First-principles data

Calculations on the (11-20) surface of InAlSb2 (space group R3m) (4.5 Å film) with DFT-PBE yield a computed smallest direct gap of 1.364 eV.